Q: What does r2SCAN+SOC give for Cd3HgO4 (space group No. 221) (remark: doubtful: it includes the strain energy of another functional's geometry)?
A: The ΔH_mix relative to CdO (Fm-3m) and HgO (Fm-3m) is 6.585 meV per atom.